Computed values

[MS1] ordered Ta0.5Nb0.5W0.5Mo0.5 (F-43m): formation energy = -0.1 eV/atom
[GGA-PBEsol] Sr3CaO (Pm-3m): formation energy = -1.0 eV/atom
[r²SCAN] IrRhNiAg (Cmm2) (remark: doubtful: it includes the strain energy of another functional's geometry): formation energy = 0.3 eV/atom
[rMS-RPBEl] In2BiTe (R-3m): formation energy = -0.1 eV/atom
[LDA] AlSbSe2Te (P3m1): formation energy = -0.5 eV/atom
[HSE] ZrPd2Ga (P63/mmc) (remark: doubtful: it includes the strain energy of another functional's geometry): formation energy = -0.9 eV/atom
[r²SCAN+rVV10] Ni7CuIn4 (P-6m2) (remark: doubtful: it includes the strain energy of another functional's geometry): formation energy = 0.0 eV/atom
[GGA-PBEsol] UFe2P2 (P4/nmm): formation energy = -0.9 eV/atom
[OFR2] Co4LiIn3 (P4/mmm) (remark: doubtful: it includes the strain energy of another functional's geometry): formation energy = 0.2 eV/atom
[r²SCAN] Mg2PbSnTe4 (P2/m): formation energy = -0.7 eV/atom
[LDA] Ti6NiBi2 (P-62m): formation energy = -0.3 eV/atom
[r²SCAN] rutile tin dioxide (P42/mnm): formation energy = -1.9 eV/atom [measured: formation enthalpy -577.6 kJ/mol (298 K)]
[PET-OMat-S (machine-learned potential)] copper aluminum disulfide (P-4m2): formation energy = -0.8 eV/atom
[OFR2] HfSb (P63/mmc): formation energy = -0.5 eV/atom
[WC] Zr5Ta (P-62m) (remark: doubtful: it includes the strain energy of another functional's geometry): formation energy = 0.1 eV/atom
[HSE] RbNaGeF6 (P312): formation energy = -2.9 eV/atom